Computed values

[EAM (force field)] AgAu8Pd2 [C2/m]: bulk modulus K = 165 GPa
[SevenNet-0 (machine-learned potential)] Au2BaCa3Cl2O4 [Pm]: bulk modulus K = 54 GPa